Calculated properties

At the r²SCAN level, Th<sub>2</sub>CoC (space group #63) shows a bulk resistivity at room temperature of 47 μΩ·cm.

According to r²SCAN, Ag<sub>3</sub>ZnIn (space group #11) has a bulk resistivity at room temperature of 7 μΩ·cm.

At the r²SCAN level, HfZr<sub>3</sub>C<sub>4</sub> (space group #221) shows a bulk resistivity at room temperature of 17 μΩ·cm.

According to r²SCAN, HfPd<sub>6</sub>Sn (space group #225) has a bulk resistivity at room temperature of 24 μΩ·cm.